Crystal & Symmetry & System & Functional & Remark & Result \\
\hline
C & Fd$\bar{3}$m & defect pair of an interstitial H atom and a substitutional Al atom, charge 0, atom: C with 1 H at 1.10 Å, 3 C at 1.52 to 1.54 Å and 1 Al at 2.01 Å, 1.1 Å from the defect & PBEsol ΔSCF on r2SCAN geometries & such values missed their lab check; it made C-H's shift too negative & C 1s core-level shift (CLS) referenced to the ideal bulk crystal -0.15 eV \\
gas-phase reaction SnH3F → SnH2F + H & - & - & ωB97M-V//PBE0-D3(BJ) & - & bond strength as the dissociation enthalpy at T = 298 K 313.5 kJ mol⁻¹; free energy change ΔG for the reaction at 298 K, 1 bar 276 kJ mol⁻¹; free energy change ΔG for the reaction at 500 K, 1 bar 250 kJ mol⁻¹; free energy change ΔG for the reaction at 700 K, 1 bar 224 kJ mol⁻¹ \\
clean monoclinic HfO$_{2}$(001) & - & ordered monolayer of the thiol C12H10S (R-SH → RS* + H*, R = biphenyl-4-yl, H* on a surface anion), 2.53 molecules/nm², 2 per cell & rev-vdW-DF2 & this kind of calculation missed its lab check; includes a rearrangement of the surface & monolayer thickness d between the uppermost atoms of the uncoated substrate and of the molecules, neglecting H 6.2 Å \\
aqueous-phase reaction VOCl$_{2}$(OH)(H$_{2}$O)$_{2}$ → VO$_{2}$Cl$_{2}$⁻ + 2 H$_{2}$O + H⁺ & - & - & r2SCAN-D4/SMD//B3LYP-D4 with no outer waters and a literature proton hydration energy & the same calculation in ωB97M-V/SMD missed its lab check; the method's mean absolute error on like measurements is 4.0 log units & dissociation constant (pKa, 25 °C) -7.2 \\